Calculations on a (001) thin film of LaRuSn (around 10 Å in thickness, indices relative to the ordered structure's axes, outermost La exchanged for Ce) with r2SCAN yield a work function of 2.87 eV.
With r2SCAN+D3(BJ), we obtain for a sheet of AsP5 [Cm] (2 layers) an orientationally averaged effective hole mass (harmonic average) of 0.309 mₑ.
Calculations on a (10$\bar{1}$0)-oriented AgAlSe$_2$ surface [#166] (6.4-Å-thick slab) with PBEsol yield a work function of 4.82 eV.
Calculations on a (1 1 0)-oriented Ti$_2$Pd$_3$ surface [#63] (4.4-Å-thick slab) with PBEsol yield a density of electronic states g(E) within roughly 0.2 eV on either side of the Fermi level of 1.105 states/eV per atom.
With r2SCAN+rVV10, we obtain for a (1 0 0)-oriented BaPdO$_3$ surface [#12] (14.6-Å-thick slab) a conduction band minimum below the vacuum level of 2.28 eV.
With r2SCAN, we obtain for Zn-site Au (Au$_\text{Zn}$) in beta-NaFeO2-type ZnGeN$_2$ (1 out of 8) a substitution energy E$_{sub}$ of 4.43 eV.
With LDA, we obtain for Au-site Pd (Pd$_\text{Au}$) in Au$_{12}$Ge [#204] (1 out of 24) (remark: doubtful) a density of electronic states g(E) within roughly 0.4 eV on either side of the Fermi level of 0.365 states/eV per atom.
With r2SCAN, we obtain for a (10$\bar{1}$0)-oriented La$_3$Pt$_2$CuIn$_3$ surface [#189] (6.7-Å-thick slab) an average nearest-neighbor distance of 2.860 angstrom, a height difference between the highest and lowest nuclei in the film of 5.225 angstrom and a shortest interatomic distance d$_{min}$ of 2.708 angstrom.
With HISS, we obtain for a (0 1 0)-oriented TiWO$_5$ surface [#8] (3.8-Å-thick slab) a calculated VBM–CBM gap of 5.03 eV.
Calculations on a neutral Pd-on-Zr antisite (13-fold site) in Zr4PdAg [P4/mmm] (24-atom cell, from the pure elements) with HSE06 (remark: doubtful: it includes the strain energy of another functional's geometry) yield an E$_f$ of 0.60 eV.
With LDA, we obtain for Bi-site Sb (Sb$_\text{Bi}$) in Sc$_4$ZrNi$_2$Bi [#69] (1 out of 4) (remark: doubtful: it includes the strain energy of another functional's geometry) a substitution energy E$_{sub}$ of -0.69 eV.
Calculations on Ta$_2$V$_2$CrMn [#99] with r2SCAN yield a density of electronic states g(E) within roughly 0.4 eV on either side of the Fermi level of 0.786 states/eV per atom and an enthalpy of mixing ΔH$_{mix}$ from the P4/mmm end members V$_4$CrMn and Ta$_4$CrMn of 32.39 meV per atom.